DFT results

[PBE+D3(BJ)] MoReS3Se (space group P3m1), -1% biaxial strain in the (0001) plane: lattice parameter along the a axis = 3.102 Å, unit cell dimension c = 12.43 Å, mass density = 7.333 g/cc, mean distance to the closest neighbouring atom = 2.414 Å, minimum distance from Re to its nearest neighbors = 2.362 Å, maximum distance from Re to its first-shell neighbors = 2.589 Å
[PBE+U] CoTiVO4 (space group Imma): lattice parameter along the a axis = 6.011 Å, unit-cell parameter b = 6.024 Å, unit cell dimension c = 8.629 Å
[PBEsol] Cu₂BaPAs (space group I4mm): lattice parameter along the a axis = 4.087 Å, unit cell dimension c = 11.56 Å, mass density = 6.369 g/cc, mean distance to the closest neighbouring atom = 2.556 Å
[PBE] MoCrN₂ (space group P3m1), P3m1 order with 12% unlike pairs (remark: doubtful): lattice parameter along the a axis = 2.791 Å, unit cell dimension c = 10.86 Å, mass density = 7.981 g/cc, mean distance to the closest neighbouring atom = 2.086 Å
[PBE] SnHfCd₄O₈ (space group P2/m): lattice parameter along the a axis = 5.611 Å, unit-cell parameter b = 3.239 Å, unit cell dimension c = 10.29 Å, mass density = 7.766 g/cc, mean distance to the closest neighbouring atom = 2.153 Å, ∠(a, c) of the conventional cell = 91.19 deg
[PBEsol] NbMo3C2N2 (space group P3m1): lattice parameter along the a axis = 2.890 Å, unit cell dimension c = 11.36 Å, mass density = 8.748 g/cc, mean distance to the closest neighbouring atom = 2.170 Å, minimum distance from C to its nearest neighbors = 2.148 Å, maximum distance from C to its first-shell neighbors = 2.234 Å
[PBE] Ba2SrTi3O9 (space group P4mm): lattice parameter along the a axis = 3.976 Å, unit cell dimension c = 12.44 Å, mass density = 5.489 g/cc, mean distance to the closest neighbouring atom = 2.084 Å
[PBE] NaNdZr2O6 (space group Fm-3m), at 10 GPa: lattice parameter along the a axis = 8.119 Å, mass density = 5.532 g/cc, mean distance to the closest neighbouring atom = 2.198 Å, minimum distance from Nd to its nearest neighbors = 2.870 Å, maximum distance from Nd to its first-shell neighbors = 2.870 Å, ΔV/V = -5.574 %